Simulation summary

formula & space group & system & theory & remark & result \\
\hline
SiSTe & P21/c & sheet, 1 layer & TASK & - & computed E$_g$^dir 3.183 eV \\
La$_2$S$_3$ & C2/m & (0 1 0) surface, 12.6 Å thick film & r2SCAN meta-GGA & - & specific surface energy 0.4 J/m2 \\
TaNb2MoCo8 & P3m1 & Ir substituting for Co (site 2 of 4), 1 in 24 & PET-OMat-S (machine-learned potential) & - & ΔE$_{sub}$ -0.4 eV \\
U3Pt3Sn4 & I-43d & - & GGA-PBEsol & not the ground state & lattice constant a 9.546 Å \\